{"compound": "amorphous indium zinc oxide with an atomic In:Zn ratio of 1:2", "system": "In atom (bonded to 4 O; 3.62 Å from the defect) at an O vacancy (charge 0; the missing O was bonded to 1 In and 3 Zn; nearest metals Zn at 1.6 Å, In at 1.6 Å, Zn at 2.2 Å, Zn at 2.8 Å and In at 3.3 Å)", "method": "HSE06 on r²SCAN geometries", "remark": "such values missed their lab check, which had only other elements; a learned potential made the glass; it may ionize in a larger cell", "indium-115 quadrupolar coupling C_Q [MHz]": -195}
{"compound": "amorphous multicomponent oxide with In, Ga and Zn cations in a mole ratio of 2:3:1", "system": "In atom (bonded to 6 O; 3.82 Å from the defect) at interstitial H (charge -1; as a hydroxyl; nearest metals Zn at 2.4 Å, Ga at 2.6 Å, In at 2.7 Å, In at 2.8 Å and Ga at 3.0 Å)", "method": "LAK on r²SCAN geometries", "remark": "such values missed their lab check, which had only other elements; a learned potential made the glass; it may ionize in a larger cell; metals trap two of the electrons, and in HSE06 such forms are almost never as stable as charge +1", "indium-115 quadrupolar coupling C_Q [MHz]": -82}